Sr2YTaO6 in I4/m by derived from the RPA on formation and cohesion (on r2SCAN's orbitals) → RPA-calculated energy of formation per atom of oxygen -5.77 eV